{"compound": "Sc3Co3InGe2 (scandium cobalt indium germanide)", "space_group": "P-62m", "method": "DFT-r2SCAN", "shear modulus μ [GPa]": 50, "modulus of elasticity in tension [GPa]": 130}
{"compound": "intermetallic NiPd5In2", "space_group": "I4mm", "method": "DFT-r2SCAN", "shear modulus μ [GPa]": 56, "modulus of elasticity in tension [GPa]": 151}
{"compound": "KSrGeNbO6", "space_group": "P4/nmm", "method": "DFT-r2SCAN", "shear modulus μ [GPa]": 122, "modulus of elasticity in tension [GPa]": 302}
{"compound": "TeS2", "space_group": "P-3m1", "method": "r2SCAN+rVV10", "shear modulus μ [GPa]": 21, "modulus of elasticity in tension [GPa]": 51}
{"compound": "Bi2Ru2O7", "space_group": "Fd-3m", "method": "DFT-r2SCAN", "shear modulus μ [GPa]": 87, "modulus of elasticity in tension [GPa]": 226}
{"compound": "HfPdSi (hafnium palladium silicide)", "space_group": "Pnma", "method": "DFT-r2SCAN", "shear modulus μ [GPa]": 101, "modulus of elasticity in tension [GPa]": 256}
{"compound": "chalcopyrite ZnGeAs2", "method": "r2SCAN+rVV10", "shear modulus μ [GPa]": 44, "modulus of elasticity in tension [GPa]": 110}
{"compound": "YScS3 (yttrium scandium sulfide)", "space_group": "Pnma", "method": "DFT-r2SCAN", "shear modulus μ [GPa]": 39, "modulus of elasticity in tension [GPa]": 100}
{"compound": "intermetallic Co5Ni3", "space_group": "Pm-3m", "method": "DFT-r2SCAN", "shear modulus μ [GPa]": 82, "modulus of elasticity in tension [GPa]": 218}
{"compound": "Fe2TiSi", "space_group": "Fm-3m", "method": "DFT-r2SCAN", "shear modulus μ [GPa]": 171, "modulus of elasticity in tension [GPa]": 419}
{"compound": "beta-CdUO4", "system": "no spin", "method": "DFT-r2SCAN", "shear modulus μ [GPa]": 44.4, "modulus of elasticity in tension [GPa]": 120}
{"compound": "ZrNiP2 (zirconium nickel phosphide)", "space_group": "P4/nmm", "method": "DFT-r2SCAN", "shear modulus μ [GPa]": 81, "modulus of elasticity in tension [GPa]": 209}
{"compound": "PtCrO4 (platinum chromium oxide)", "space_group": "I4_1md", "method": "DFT-r2SCAN", "shear modulus μ [GPa]": 97, "modulus of elasticity in tension [GPa]": 259}
{"compound": "Cd3RhO6", "space_group": "Ia-3", "method": "DFT-r2SCAN", "shear modulus μ [GPa]": 45, "modulus of elasticity in tension [GPa]": 121}
{"compound": "Li2FeF4 (lithium iron fluoride)", "space_group": "Pmmm", "method": "r2SCAN+U", "shear modulus μ [GPa]": 15, "modulus of elasticity in tension [GPa]": 42}
{"compound": "BaFePdAs2 (barium iron palladium arsenide)", "space_group": "P3m1", "method": "DFT-r2SCAN", "shear modulus μ [GPa]": 31, "modulus of elasticity in tension [GPa]": 80}